Simulation summary

At the DFT (r2SCAN) level, Zr4Os2C in #227 shows an elastic tensor component C11 of 302 GPa, an elastic tensor component C12 of 140 GPa and an elastic tensor component C44 of 87.6 GPa.

According to DFT (r2SCAN), AgTeO2(NO3) in #60 has a c-axis electron effective mass of 0.65 m0, an electron effective mass along the a axis of 2.8 m0 and an effective electron mass in the b direction of 22 m0.

According to DFT (r2SCAN), La2Pd6P3 in #189 has a reflectivity at 450 nm of 50 %, a reflectivity at 550 nm of 54 %, a reflectivity at 633 nm of 51 % and a reflectivity at 650 nm of 51 %.

At the DFT (r2SCAN) level, Na2MnSc2S6 in #12 shows an effective valence band density of states (300 K) of 2.4e+19 cm^-3, an energy separation to the next valence band of the same spin of 0.00 eV and an energy separation between the spin-up and spin-down valence-band maxima of 0.07 eV.

At the DFT (r2SCAN) level, TiTa2Mo6 in #162 shows a bulk modulus of 237 GPa.

At the DFT (r2SCAN) level, Mg8IrAg2 in #12 shows an atomic volume of 19.3 Å³ per atom.

At the r2SCAN+U level, Mn2InGaO6 in #146 shows an elastic tensor component C11 of 325 GPa, an elastic tensor component C12 of 158 GPa, an elastic tensor component C13 of 122 GPa, an elastic tensor component C33 of 270 GPa, an elastic tensor component C44 of 72.1 GPa and an elastic tensor component C14 of 11.2 GPa.

According to DFT (r2SCAN), CaBeAsH in #166 has a minimum beryllium–hydrogen bond distance d_min of 1.51 Å, a minimum beryllium–arsenic bond distance d_min of 2.33 Å, a minimum calcium–hydrogen bond distance d_min of 2.36 Å and a minimum calcium–arsenic bond distance d_min of 2.88 Å.